Calculated properties

amorphous ternary oxide containing gallium and zinc in a mole ratio of 5 to 1, Ga atom (bonded to 5 O; 3.47 Å from the defect) at an O vacancy with one H 2.9 Å away (charge -1; as H on metal; the missing O was bonded to 3 Ga; the metals nearest to the vacant site are Ga at 1.5 Å, Ga at 1.6 Å, Ga at 2.1 Å, Ga at 3.1 Å and Ga at 3.5 Å) by r2SCAN meta-GGA (remark: such values missed their lab check; a learned potential made the glass; metals trap two of the electrons) => quadrupole coupling C_Q of ⁷¹Ga 21.4 MHz, field-gradient asymmetry η 0.14
clean tantalum (110) surface, ordered monolayer of the phosphonic acid C12H11O3P (R-PO(OH)2 → RPO3H* + ½ H2, R = biphenyl-4-yl), 5.21 molecules per nm², 2 per cell by BEEF-vdW on rev-vdW-DF2 geometries (remark: this kind of calculation missed its lab check; such changes were mostly too negative; a proton has passed between the heads, so the equation gives their average form) => change in work function on coating -2.72 eV
tetragonal BaTiO3 (P4mm), interstitial Li by DD-RSH-CAM (remark: the perfect host is probably unstable at 0 K; a lower state may be missing; this method missed its lab check) => highest stable charge 1 e, lowest stable charge 0.00 e
ZrSiO4 (I41/amd), vacancy of O next to a vacancy of O, charge -2 by r2SCAN meta-GGA (remark: the vacancy's electrons may be shared out unevenly) => Bader charge of O (one atom 4.1 Å from the defect's centre) -1.49 e, Bader charge of O (one atom 4.2 Å from the defect's centre) -1.49 e
silicon carbodiimide nitride (Aea2), molybdenum replacing carbon by DD-RSH-CAM (remark: less sure for a partly filled d or f shell; a charge may not be stable; the carriers may be the host's own) => transition level above valence band (-3/-4) 7.24 eV, transition level below conduction band (-3/-4) 0.21 eV
niobium(IV) carbide (Fm-3m), vacancy-mediated silicon diffusion, on C's site, paired with a vacancy of C by optB86b-vdW on r2SCAN geometries (remark: not checked against measurements) => solute-vacancy binding energy (positive if they attract) -0.03 eV
HfO2 (Pca21), Ta on Hf's site next to Zr on Hf's site, charge 0, spin 1/2, about C1 symmetry, nucleus: Ta with 7 O at 2.02 to 2.26 Å, part of the defect and with the most spin by HSE06 hybrid DFT (remark: transition-metal guests' couplings missed their lab check; much of the isotropic part may be the PAW potential's error; the PAW potential made test molecules' isotropic parts too large; the electron may be partly the host's own; the orbital term is left out, and may be large; the isotropic part lacks core polarization; in a test radical the isotropic part was over 25% off the all-electron value) => isotropic ¹⁸¹Ta hyperfine coupling a -474 MHz
neutral aqueous hydrolysis of Sc(OH)F(H2O)–NHSc(OH)2(H2O) (a cluster mimicking ScN) at the Sc–N bond, 3 further explicit waters, in pure water, hydrolysis by ωB97M-V/C-PCM//B3LYP-D4 (remark: this method missed its lab check; the change with temperature is unreliable; the metal has fewer neighbors than in many solids, so may react far more easily than its film; the metal may hold too few waters; ωB97M-V's barriers on metals are below measured ones; forms with a further bridge, which can be much lower, were left out) => log10 of the Eyring rate per bond in s⁻¹ (80 °C, in pure water) 2.3, log10 of the Eyring rate per bond in s⁻¹ (160 °C, in pure water) 3.6